Calculated properties

Crystal & System & Functional & Remark & Result \\
\hline
H_i point defect near the interface of a-HfO2 on a-In2O3 & 3.2 Å deep in the amorphous In2O3 measured from interface #1, number of bonds: 1 to O for charge +1 e, 1 to In for charge -1 e & HISS & one site in one model; includes a wider rearrangement of the stack; not converged with the cell's size; the same calculation in HSE06 missed its lab check & effective correlation energy U (charge 0) -6.58 eV \\
N-doped amorphous Ga-Zn-O (one N_O, Ga:Zn = 1:1) & Ga–O bond distances of 1.85, 1.86 and 1.87 Å at this oxygen site before the defect is introduced & HSE06 & a learned potential made the glass; not checked against measurements, and a related check on crystals missed; a single hole may be bound too weakly; one site in one model & effective correlation energy U 0.19 eV \\
near-interface O vacancy in SiO2/Si(110) & interface 2, depth 2.6 Å into a-SiO2, 2 silicon neighbors & TASK & one site in one model; the carrier is trapped on other atoms nearby; its rebonding leaves an atom further out short of a bond; the same calculation in HSE06 missed its lab check & effective correlation energy U (charge +1) -1.38 eV \\
vacancy on a Mo site near the interface of amorphous HfO2 on monolayer MoS2 & depth 3.1 Å in the MoS2 monolayer from interface 2, 6 S neighbours & HSE06+D3(BJ) & one site in one model; not converged with the cell's size; a broken-symmetry spin state; this method missed its lab check & effective correlation energy U (charge +3) 0.27 eV \\
extra N atom at an interstitial site near the SiO2/Si3N4 interface & 1.2 Å deep in the amorphous SiO2 measured from interface #1, number of bonds: 1 to N for charge +3 e, 3 to Si for charge -3 e & TASK & one site in one model; the defect moves or rebonds away from this site; its depth differs with its charge; the same calculation in HSE06 missed its lab check & effective correlation energy U (charge 0) 0.83 eV \\
interstitial H near the interface of amorphous Al2O3 on amorphous Si3N4 & 4.0 Å into the amorphous Si3N4 from interface 2, bonded to 1 N at charge +1, bonded to 1 N at charge -1 & HISS & one site in one model; the H stays a proton, with its electrons on the stack's own atoms; the same calculation in HSE06 missed its lab check & effective correlation energy U (charge 0) -4.93 eV \\
a Si vacancy near the interface of HfO2 on Si(001) & 1.6 Å into the Si from interface 2, the lower (001) face of Si against HfO2, at a site bonded to 4 Si & r2SCAN & one site in one model; a nearby site is lower; a lower state of another sort isn't counted; includes a wider rearrangement of the stack; not converged with the cell's size; a charge may be bound only by the small cell; the same calculation in HSE06 missed its lab check & effective correlation energy U (charge -1) 0.59 eV \\
interstitial C near the polar-face SiO2/4H-SiC interfaces, model 3 & 3.6 Å into the 4H-SiC from interface 2, the C face, (000-1), of 4H-SiC against SiO2, bonded to 1 C + 3 Si at charge +2, bonded to 1 C + 3 Si at charge -2 & r2SCAN & one site in one model; includes a wider rearrangement of the stack; not converged with the cell's size; its depth differs with its charge; the same calculation in HSE06 missed its lab check & effective correlation energy U (charge -1) 0.87 eV \\
near-interface N vacancy in Si4O5N2/Si(001) & interface 2, depth 3.0 Å into a-Si4O5N2, 3 silicon neighbors & TASK & one site in one model; the defect moves or rebonds away from this site; its rebonding leaves an atom further out short of a bond; the same calculation in HSE06 missed its lab check & effective correlation energy U (charge 0) 0.31 eV \\
nitrogen substituting for oxygen near the interface of amorphous HfO2 on amorphous InGaZn4O7 & interface 2, depth 1.9 Å into a-InGaZn4O7, CN(Ga) = 1, CN(In) = 1, CN(Zn) = 2 & r2SCAN & one site in one model; includes a wider rearrangement of the stack; not converged with the cell's size; the same calculation in HSE06 missed its lab check & effective correlation energy U (charge +2) -1.64 eV; effective correlation energy U (charge +1) -0.63 eV; effective correlation energy U (charge 0) 0.75 eV \\
a Ga vacancy near the interface of SiO2 on GaN(1-100) & 3.4 Å into the GaN from interface 2, at a site bonded to 4 N & HSE06 & one site in one model; this method missed its lab check & effective correlation energy U (charge -1) 0.38 eV; effective correlation energy U (charge -2) 0.65 eV \\
O_i point defect near the interface of a-SiO2 on a-InGaZnO4 & interface 1, 4.7 Å into a-InGaZnO4, bonds to 1 Ga + 1 In + 1 O (q = +2) and to 2 Ga + 2 In (q = -2) & HISS & one site in one model; includes a wider rearrangement of the stack; the defect moves or rebonds away from this site; not converged with the cell's size; the same calculation in HSE06 missed its lab check & effective correlation energy U (charge -1) -1.45 eV \\